Computed values

fluorinated monoclinic ZrO2(-111), with 18.0 F per nm², reaction Zr(CH3COO)* + 3 F* → Zr vacancy + ZrF3(CH3COO)(g) at a top Zr atom (originally bonded to 6 F; already out on the surface, 6.4 Å from its lattice site), in a rebuilt form of the surface, 1.33 nm² cell; ωB97M-V//r2SCAN+rVV10 (remark: not checked against measurements; the surface has many rebuilt forms, and lower ones may exist; the surface is metastable, as it has a lower form); energy to desorb the etch product 3.27 eV
(10$\bar{1}$0) facet of LaCl$_{3}$, reaction LaI3* → La vacancy + LaI3(g) at a top La atom (originally bonded to 8 Cl), 1.96 nm² cell; rev-vdW-DF2//r2SCAN+rVV10 (remark: not checked against measurements; a state may be metastable); energy to desorb the etch product 4.54 eV
α-AlF$_{3}$(01$\bar{1}$2) at the pentacoordinated surface site, reaction Al(OiPr)3* → Al vacancy + Al(OiPr)3(g) at a top Al atom (originally bonded to 5 F), 1.92 nm² cell; rev-vdW-DF2//r2SCAN+rVV10 (remark: not checked against measurements; a state may be metastable); energy to desorb the etch product 4.58 eV
fluorinated α-Al2O3(0001), with 15.3 F per nm², reaction Al(NH2)3* → Al vacancy + Al(NH2)3(g) at a top Al atom (originally bonded to 3 O and 3 F), 1.37 nm² cell; ωB97M-V//r2SCAN+rVV10 (remark: not checked against measurements); energy to desorb the etch product 5.04 eV